DFT results

formula & case & method & remark & result \\
\hline
amorphous In-Ga-Zn oxide (In:Ga:Zn = 1:3:2) & O atom (neighbours Ga at 1.81 Å (which has 4 O), In at 2.11 Å (5 O), In at 2.24 Å (6 O)), defect-free, quenched sample 4, 1 eV broadening, energy scale calibrated to ZnO's measured peak & r2SCAN with a full core hole & such values missed their lab check; a learned potential made the glass & O K-edge onset energy (σ = 0.25 Mb) 531.27 eV; center of mass of the O K-edge XAS spectrum between 528 and 548 eV 538.20 eV; E$_{peak}$ (O K-edge XAS, peak 1 of 4) 533.6 eV; E$_{peak}$ (O K-edge XAS, 2nd of 4 peaks) 536.7 eV; position of the 3rd of 4 oxygen K-edge X-ray absorption peaks 539.3 eV; O K-edge NEXAFS peak position (4th of 4) 543.6 eV \\
a-InGaZnO (In:Ga:Zn = 1:1:4) & O atom (neighbours Ga at 1.86 Å (which has 4 O), Zn at 1.97 Å (4 O), In at 2.06 Å (5 O)), quenched sample no. 1, free of defects, convolved with a 1 eV broadening function, energies calibrated on the observed peak of ZnO & LAK with a full core hole on r2SCAN geometries & such values missed their lab check; a learned potential made the glass & O K-edge onset energy (σ = 0.25 Mb) 531.94 eV; center of mass of the O K-edge XAS spectrum between 528 and 548 eV 538.40 eV; E$_{peak}$ (O K-edge XAS, peak 1 of 3) 534.6 eV; E$_{peak}$ (O K-edge XAS, 2nd of 3 peaks) 537.5 eV; position of the 3rd of 3 oxygen K-edge X-ray absorption peaks 543.7 eV \\
a-InGaZnO (In:Ga:Zn = 1:3:6) & O atom (neighbours Ga at 1.80 Å (which has 4 O), Zn at 1.96 Å (5 O), In at 2.14 Å (5 O)), quenched sample no. 2, free of defects, convolved with a 1 eV broadening function, energies calibrated on the observed peak of ZnO & r2SCAN with a full core hole & such values missed their lab check; a learned potential made the glass & O K-edge onset energy (σ = 0.25 Mb) 531.95 eV; center of mass of the O K-edge XAS spectrum between 528 and 548 eV 538.35 eV; E$_{peak}$ (O K-edge XAS, peak 1 of 3) 533.5 eV; E$_{peak}$ (O K-edge XAS, 2nd of 3 peaks) 535.5 eV; position of the 3rd of 3 oxygen K-edge X-ray absorption peaks 538.4 eV \\
amorphous In-Ga-O with In:Ga = 3:1 & O atom (neighbours Ga at 1.82 Å (which has 4 O), In at 2.08 Å (5 O), In at 2.13 Å (5 O); 2.39 Å from the defect) at an O vacancy (charge +2; the missing O was bonded to 4 In; nearest metals In at 2.4 Å, In at 2.5 Å, In at 2.6 Å, In at 3.1 Å and In at 3.2 Å), broadening of 1 eV, energy axis shifted so the ZnO peak matches experiment & r2SCAN with a full core hole & such values missed their lab check; a learned potential made the glass; includes a lasting rearrangement of the glass & O K-edge onset energy (σ = 0.25 Mb) 531.95 eV; center of mass of the O K-edge XAS spectrum between 528 and 548 eV 538.54 eV; E$_{peak}$ (O K-edge XAS, peak 1 of 3) 534.6 eV; E$_{peak}$ (O K-edge XAS, 2nd of 3 peaks) 539.1 eV; position of the 3rd of 3 oxygen K-edge X-ray absorption peaks 543.5 eV \\
glassy InGaZnO$_4$ & O atom (neighbours Ga at 1.86 Å (which has 5 O), Zn at 2.13 Å (5 O), In at 2.23 Å (6 O), In at 2.34 Å (6 O)), quenched sample no. 6, free of defects, convolved with a 1 eV broadening function, energies calibrated on the observed peak of ZnO & LAK with a full core hole on r2SCAN geometries & such values missed their lab check; a learned potential made the glass & O K-edge onset energy (σ = 0.25 Mb) 532.04 eV; center of mass of the O K-edge XAS spectrum between 528 and 548 eV 538.54 eV; E$_{peak}$ (O K-edge XAS, peak 1 of 3) 534.1 eV; E$_{peak}$ (O K-edge XAS, 2nd of 3 peaks) 540.4 eV; position of the 3rd of 3 oxygen K-edge X-ray absorption peaks 544.6 eV \\
a-InGaZnO (In:Ga:Zn = 5:1:3) & O atom (neighbours Ga at 1.82 Å (which has 4 O), Zn at 1.95 Å (5 O), Zn at 2.00 Å (4 O)), quenched sample no. 4, free of defects, convolved with a 1 eV broadening function, energies calibrated on the observed peak of ZnO & LAK with a full core hole on r2SCAN geometries & such values missed their lab check; a learned potential made the glass & O K-edge onset energy (σ = 0.25 Mb) 531.92 eV; center of mass of the O K-edge XAS spectrum between 528 and 548 eV 538.57 eV; E$_{peak}$ (O K-edge XAS, peak 1 of 3) 534.2 eV; E$_{peak}$ (O K-edge XAS, 2nd of 3 peaks) 537.2 eV; position of the 3rd of 3 oxygen K-edge X-ray absorption peaks 542.6 eV \\
a-InGaZnO (In:Ga:Zn = 4:2:3) & O atom (neighbours Ga at 1.79 Å (which has 4 O), Zn at 2.03 Å (4 O), In at 2.06 Å (5 O); 2.32 Å from the defect) at an O vacancy (charge +2; the missing O was bonded to 2 In, 1 Ga and 1 Zn; nearest metals Ga at 2.1 Å, In at 2.4 Å, In at 2.5 Å, Zn at 2.7 Å and In at 3.0 Å), broadening of 1 eV, energy axis shifted so the ZnO peak matches experiment & r2SCAN with a full core hole & such values missed their lab check; a learned potential made the glass & O K-edge onset energy (σ = 0.25 Mb) 531.91 eV; center of mass of the O K-edge XAS spectrum between 528 and 548 eV 538.53 eV; E$_{peak}$ (O K-edge XAS, peak 1 of 2) 535.2 eV; E$_{peak}$ (O K-edge XAS, 2nd of 2 peaks) 546.8 eV \\
amorphous In-Zn oxide (In:Zn = 1:1) & O atom (neighbours Zn at 2.00 Å (which has 4 O), Zn at 2.06 Å (5 O), In at 2.12 Å (6 O), In at 2.36 Å (6 O)), defect-free, quenched sample 1, 1 eV broadening, energy scale calibrated to ZnO's measured peak & r2SCAN with half a core hole & such values missed their lab check; a learned potential made the glass & O K-edge onset energy (σ = 0.25 Mb) 531.73 eV; center of mass of the O K-edge XAS spectrum between 528 and 548 eV 538.41 eV; E$_{peak}$ (O K-edge XAS, peak 1 of 3) 534.2 eV; E$_{peak}$ (O K-edge XAS, 2nd of 3 peaks) 536.3 eV; position of the 3rd of 3 oxygen K-edge X-ray absorption peaks 546.1 eV \\
a-InGaZnO (In:Ga:Zn = 5:1:6) & O atom (neighbours Ga at 1.88 Å (which has 4 O), Zn at 2.02 Å (4 O), In at 2.15 Å (6 O), Zn at 2.19 Å (5 O)), quenched sample no. 2, free of defects, convolved with a 1 eV broadening function, energies calibrated on the observed peak of ZnO & LAK with a full core hole on r2SCAN geometries & such values missed their lab check; a learned potential made the glass & O K-edge onset energy (σ = 0.25 Mb) 532.30 eV; center of mass of the O K-edge XAS spectrum between 528 and 548 eV 538.34 eV; E$_{peak}$ (O K-edge XAS, peak 1 of 2) 534.8 eV; E$_{peak}$ (O K-edge XAS, 2nd of 2 peaks) 538.7 eV \\
a-InGaZnO (In:Ga:Zn = 2:1:2) & O atom (of a hydroxyl; neighbours Ga at 1.88 Å (which has 4 O), Zn at 2.03 Å (4 O), Zn at 2.14 Å (6 O); H at 1.020 Å; 1.02 Å from the defect) at interstitial H (charge +1; as a hydroxyl; nearest metals Ga at 2.3 Å, Ga at 2.3 Å, Zn at 2.7 Å, In at 2.8 Å and Zn at 3.0 Å), broadening of 1 eV, energy axis shifted so the ZnO peak matches experiment & r2SCAN with a full core hole & such values missed their lab check; a learned potential made the glass & O K-edge onset energy (σ = 0.25 Mb) 534.46 eV; center of mass of the O K-edge XAS spectrum between 528 and 548 eV 539.88 eV; E$_{peak}$ (O K-edge XAS, peak 1 of 3) 536.4 eV; E$_{peak}$ (O K-edge XAS, 2nd of 3 peaks) 539.8 eV; position of the 3rd of 3 oxygen K-edge X-ray absorption peaks 546.9 eV \\
amorphous In-Zn-O with In:Zn = 1:3 & O atom (neighbours Zn at 2.00 Å (which has 4 O), Zn at 2.02 Å (4 O), Zn at 2.13 Å (4 O), In at 2.16 Å (5 O)), quenched sample no. 1, free of defects, convolved with a 1 eV broadening function, energies calibrated on the observed peak of ZnO & r2SCAN with half a core hole & such values missed their lab check; a learned potential made the glass & O K-edge onset energy (σ = 0.25 Mb) 531.70 eV; center of mass of the O K-edge XAS spectrum between 528 and 548 eV 538.45 eV; E$_{peak}$ (O K-edge XAS, peak 1 of 3) 533.6 eV; E$_{peak}$ (O K-edge XAS, 2nd of 3 peaks) 535.5 eV; position of the 3rd of 3 oxygen K-edge X-ray absorption peaks 538.1 eV \\
a-InGaZnO (In:Ga:Zn = 4:1:1) & O atom (neighbours Zn at 2.00 Å (which has 4 O), In at 2.11 Å (5 O), In at 2.36 Å (5 O), In at 2.41 Å (5 O)), quenched sample no. 3, free of defects, convolved with a 1 eV broadening function, energies calibrated on the observed peak of ZnO & r2SCAN with half a core hole & such values missed their lab check; a learned potential made the glass & O K-edge onset energy (σ = 0.25 Mb) 531.20 eV; center of mass of the O K-edge XAS spectrum between 528 and 548 eV 538.12 eV; E$_{peak}$ (O K-edge XAS, peak 1 of 2) 533.4 eV; E$_{peak}$ (O K-edge XAS, 2nd of 2 peaks) 537.9 eV \\
a-InGaZnO (In:Ga:Zn = 2:1:1) & O atom (neighbours Ga at 1.86 Å (which has 4 O), Ga at 1.87 Å (4 O), In at 2.12 Å (6 O)), quenched sample no. 2, free of defects, convolved with a 1 eV broadening function, energies calibrated on the observed peak of ZnO & r2SCAN with a full core hole & such values missed their lab check; a learned potential made the glass & O K-edge onset energy (σ = 0.25 Mb) 532.50 eV; center of mass of the O K-edge XAS spectrum between 528 and 548 eV 538.62 eV; E$_{peak}$ (O K-edge XAS, peak 1 of 3) 535.1 eV; E$_{peak}$ (O K-edge XAS, 2nd of 3 peaks) 537.4 eV; position of the 3rd of 3 oxygen K-edge X-ray absorption peaks 544.4 eV \\
amorphous In-Ga-Zn oxide (In:Ga:Zn = 1:1:2) & O atom (of a hydroxyl; neighbours Zn at 1.98 Å (which has 4 O), In at 2.19 Å (5 O), In at 2.53 Å (6 O); H at 0.970 Å; 0.97 Å from the defect) at interstitial H (charge +1; as a hydroxyl; nearest metals Zn at 2.3 Å, In at 2.6 Å, In at 2.8 Å, Ga at 2.8 Å and Zn at 3.3 Å), 1 eV broadening, energy scale calibrated to ZnO's measured peak & r2SCAN with a full core hole & such values missed their lab check; a learned potential made the glass & O K-edge onset energy (σ = 0.25 Mb) 533.48 eV; center of mass of the O K-edge XAS spectrum between 528 and 548 eV 539.20 eV; E$_{peak}$ (O K-edge XAS, peak 1 of 3) 535.5 eV; E$_{peak}$ (O K-edge XAS, 2nd of 3 peaks) 538.6 eV; position of the 3rd of 3 oxygen K-edge X-ray absorption peaks 544.2 eV \\
a-InGaZnO (In:Ga:Zn = 2:2:1) & O atom (neighbours Ga at 1.92 Å (which has 5 O), In at 2.05 Å (5 O), In at 2.12 Å (6 O)), quenched sample no. 4, free of defects, convolved with a 1 eV broadening function, energies calibrated on the observed peak of ZnO & LAK with a full core hole on r2SCAN geometries & such values missed their lab check; a learned potential made the glass & O K-edge onset energy (σ = 0.25 Mb) 531.51 eV; center of mass of the O K-edge XAS spectrum between 528 and 548 eV 538.63 eV; E$_{peak}$ (O K-edge XAS, peak 1 of 4) 533.9 eV; E$_{peak}$ (O K-edge XAS, 2nd of 4 peaks) 539.9 eV; position of the 3rd of 4 oxygen K-edge X-ray absorption peaks 541.6 eV; O K-edge NEXAFS peak position (4th of 4) 545.8 eV \\
glassy Ga$_2$O$_3$ & O atom (neighbours Ga at 1.83 Å (which has 4 O), Ga at 1.83 Å (4 O), Ga at 2.02 Å (6 O)), quenched sample no. 1, free of defects, convolved with a 1 eV broadening function, energies calibrated on the observed peak of ZnO & LAK with a full core hole on r2SCAN geometries & such values missed their lab check; a learned potential made the glass & O K-edge onset energy (σ = 0.25 Mb) 532.60 eV; center of mass of the O K-edge XAS spectrum between 528 and 548 eV 538.95 eV; E$_{peak}$ (O K-edge XAS, peak 1 of 4) 534.8 eV; E$_{peak}$ (O K-edge XAS, 2nd of 4 peaks) 536.6 eV; position of the 3rd of 4 oxygen K-edge X-ray absorption peaks 539.4 eV; O K-edge NEXAFS peak position (4th of 4) 545.5 eV \\
amorphous In-Ga-O with In:Ga = 1:1 & O atom (neighbours Ga at 1.84 Å (which has 4 O), In at 2.08 Å (6 O), In at 2.23 Å (7 O), In at 2.37 Å (6 O)), quenched sample no. 4, free of defects, convolved with a 1 eV broadening function, energies calibrated on the observed peak of ZnO & r2SCAN with a full core hole & such values missed their lab check; a learned potential made the glass & O K-edge onset energy (σ = 0.25 Mb) 532.07 eV; center of mass of the O K-edge XAS spectrum between 528 and 548 eV 538.56 eV; E$_{peak}$ (O K-edge XAS, peak 1 of 2) 534.5 eV; E$_{peak}$ (O K-edge XAS, 2nd of 2 peaks) 537.5 eV \\
a-InGaZnO (In:Ga:Zn = 3:1:1) & O atom (neighbours Ga at 1.82 Å (which has 5 O), Zn at 1.93 Å (4 O), In at 2.11 Å (5 O); 2.78 Å from the defect) at an O vacancy (charge +2; the missing O was bonded to 2 In and 1 Zn; nearest metals In at 2.6 Å, In at 2.6 Å, Zn at 2.9 Å, Ga at 3.1 Å and In at 3.5 Å), broadening of 1 eV, energy axis shifted so the ZnO peak matches experiment & LAK with a full core hole on r2SCAN geometries & such values missed their lab check; a learned potential made the glass; includes a lasting rearrangement of the glass & O K-edge onset energy (σ = 0.25 Mb) 531.39 eV; center of mass of the O K-edge XAS spectrum between 528 and 548 eV 538.79 eV; E$_{peak}$ (O K-edge XAS, peak 1 of 3) 534.2 eV; E$_{peak}$ (O K-edge XAS, 2nd of 3 peaks) 537.0 eV; position of the 3rd of 3 oxygen K-edge X-ray absorption peaks 543.8 eV \\